Computed values

m-hafnium oxide, arsenic substitutional on oxygen, O sublattice position coordinated by 3 Hf atoms, mean separation 2.08 Å, total spin magnetization 0 μB (charge state +3), 1 μB (charge state +2), metastable state of the +3 defect
functional: r2SCAN
remark: it has rearranged away from the named sites; one charge is never the lowest (negative U); such values missed their lab check
emission width at 0 K (electron capture at charge +3): 0.45 eV

diamond cubic Si [Fd-3m], interstitial Fe next to interstitial H, net spin 3 μB at charge +2 and 2 μB at charge +1, in a metastable form at charge +2
functional: DD-r²SCAN
remark: one charge would lose its carrier to a band; such values missed their lab check
emission width at 0 K (electron capture at charge +2): 0.14 eV

corundum (alumina), iron substitutional on aluminum, N↑ − N↓ equivalent to 4 μB at q = -1 and 3 μB at q = -2
functional: HISS
remark: such values missed their lab check
emission width at 0 K (hole capture at charge -2): 0.70 eV

β-silicon nitride, vacancy on the nitrogen sublattice, nitrogen site having 3 silicon neighbours, mean distance 1.73 Å, excess of spin-up over spin-down worth 0 μB at charge +1 and 1 μB at charge 0
functional: HSE06
remark: such values missed their lab check
emission width at 0 K (hole capture at charge 0): 0.54 eV